| Compound | Symmetry | System | Theory | Remark | Surface energy σ [J/m^2] |
|---|---|---|---|---|---|
| PtPd3Bi8 | R-3 | (0001) surface, 3.9 Å film | optB88-vdW | doubtful: it includes the strain energy of another functional's geometry | 0.4 |
| InAu | P63/mmc | (10-10) surface, 11.2 Å thick | r2SCAN+SOC | doubtful: it includes the strain energy of another functional's geometry | 0.7 |
| IrMnLiO6 | P312 | (11-20) surface, 5.0 Å thick | PET-OMat-S (machine-learned potential) | - | 0.7 |
| Mg2CdZn2Se5 | Imm2 | (100) surface, 8.2 Å film | MACE-MPA-0 (machine-learned potential) | - | 0.3 |
| MoCs2OCl5 | I4mm | (100) surface, 14.3 Å thick | MACE-MPA-0 (machine-learned potential) | - | 0.1 |
| Mo8WTa2 | C2/m | (001) surface, 20.5 Å thick | r2SCAN+SOC | doubtful: it includes the strain energy of another functional's geometry | 3.5 |
| TiFeCoSn | F-43m | (110) surface, 4.2 Å film | LDA | doubtful: it includes the strain energy of another functional's geometry | 2.1 |
| Al2InP2As | P63mc | (10-10) surface, 3.5 Å thick | r2SCAN | - | 0.6 |
| NiSbTe | P213 | (001) surface, 9.4 Å thick | MACE-MPA-0 (machine-learned potential) | - | 0.4 |
| NiNb2 | I4/mcm | (100) surface, 9.2 Å thick | r2SCAN | - | 2.7 |
| YMnPdSi2 | I-4m2 | (100) surface, 8.0 Å film | r2SCAN | - | 1.2 |
| CoNbGe2 | P4/nmm | (101) surface, 13.5 Å film | r2SCAN+rVV10 | - | 2.1 |
| NdO2 | C2/m | (010) surface, 4.0 Å thick | PBEsol | - | 0.9 |
| ordered Hf0.5Zr1.5N | Amm2 | (010) surface, 3.8 Å thick | r2SCAN+SOC | doubtful: it includes the strain energy of another functional's geometry | 2.2 |
| Tl2PdClBr3 | Amm2 | (010) surface, 20.2 Å film | r2SCAN+SOC | doubtful: it includes the strain energy of another functional's geometry | 0.2 |
| AmCl3 | P63/m | (0001) surface, 8.2 Å thick | r2SCAN | doubtful: it includes the strain energy of another functional's geometry | 0.2 |
| RhCa3Sr | P-1 | (001) surface, 14.1 Å thick | PBEsol | - | 0.5 |
| La2NiGa10 | I4/mmm | (101) surface, 12.7 Å film | PBEsol | - | 1.0 |
| GeSc2Te4 | I-4m2 | (100) surface, 8.8 Å thick | LDA | doubtful: it includes the strain energy of another functional's geometry | 0.4 |
| AgZnVO4 | I-4 | (100) surface, 12.6 Å film | r2SCAN | - | 0.5 |
| AlAg2Te3 | Cc | (010) surface, 19.9 Å thick | HISS | doubtful: it includes the strain energy of another functional's geometry | 0.4 |
| Mo3Ti2 | R-3m | (11-20) surface, 8.8 Å thick | PET-OMat-S (machine-learned potential) | - | 2.2 |
| InGaAs2 | Pmc21 | (010) surface, 14.4 Å film | PBEsol | - | 0.5 |
| Al4P2AsSb | P3m1 | (11-20) surface, 4.0 Å thick | r2SCAN | - | 0.6 |